{"compound": "Ti₂VO₄", "space_group": "C2/m", "system": "temperature: 300", "method": "Boltzmann equation in the hybrid HSE06", "remark": "without scattering by spins", "κl,avg (HSE06, T = 300 K) [W/(m·K)]": 18.17, "HSE06 Boltzmann-transport lattice thermal conductivity κl along the poorest-conducting direction at 300 K [W/(m·K)]": 13.08, "κL,max/κL,min at 300 K (HSE06, BTE)": 1.65}
{"compound": "ZnCoFe₄O₈", "space_group": "R3m", "system": "temperature: 300", "method": "Boltzmann equation in the hybrid HSE06", "remark": "without scattering by spins", "κl,avg (HSE06, T = 300 K) [W/(m·K)]": 13.9, "HSE06 Boltzmann-transport lattice thermal conductivity κl along the poorest-conducting direction at 300 K [W/(m·K)]": 13.60, "κL,max/κL,min at 300 K (HSE06, BTE)": 1.07}
{"compound": "ZnCrF₅", "space_group": "P1̄", "system": "temperature: 300", "method": "Boltzmann equation in the hybrid HSE06", "remark": "without scattering by spins", "κl,avg (HSE06, T = 300 K) [W/(m·K)]": 1.56, "HSE06 Boltzmann-transport lattice thermal conductivity κl along the poorest-conducting direction at 300 K [W/(m·K)]": 1.03, "κL,max/κL,min at 300 K (HSE06, BTE)": 1.86}
{"compound": "ordered Cd₀.₇₅Zn₀.₂₅Se", "space_group": "I4̄2m", "system": "temperature: 300", "method": "Boltzmann equation in the hybrid HSE06", "κl,avg (HSE06, T = 300 K) [W/(m·K)]": 6.46, "HSE06 Boltzmann-transport lattice thermal conductivity κl along the poorest-conducting direction at 300 K [W/(m·K)]": 6.27, "κL,max/κL,min at 300 K (HSE06, BTE)": 1.05, "average fractional linewidth Γ/ω at T = 300 K from the HSE06 phonon BTE [%]": 2.09, "wave-like tunneling fraction of κL at 300 K from the Boltzmann transport equation with HSE06 [%]": 1.67}